First-principles data

Crystal  System  Method  Remark  Lower bound on log10(r_uptake on Mo(110) / r_uptake on Si3N4) at 150 °C  Lower bound on log10(r_uptake on Mo(110) / r_uptake on Si3N4) at 250 °C  Lower bound on log10(r_uptake on Mo(110) / r_uptake on Si3N4) at 350 °C  Upper bound on log10 of the uptake-rate ratio, Mo(110) to Si3N4, at 150 °C  Upper bound on log10 of the uptake-rate ratio, Mo(110) to Si3N4, at 250 °C  Upper bound on log10 of the uptake-rate ratio, Mo(110) to Si3N4, at 350 °C
clean Mo(110) vs. a-Si3N4 bearing 4.3 NH2/nm² and 4.3 NH/nm²  initial uptake of Mo(C6H6)2 after the inhibitor (dimethylamino)trimethylsilane (100 Pa; a layer with a one-molecule gap in each cell wherever it stays), precursor at 10 Pa  transition-state theory on optB88-vdW//r²SCAN+rVV10 (no better than guessing on published processes)  r2SCAN+rVV10 missed its lab check on sticking probabilities; first steps on ideal surfaces, not a film's selectivity; one patch of a glass that a learned potential made; the limits are for a further step that takes 1 s or no time; the slab has a lower form; this approach missed its lab check on selectivity; uptake on Mo(110) may be too high; uptake on Si3N4 may be too low  15.0  13.1  11.8  17.5  15.0  13.3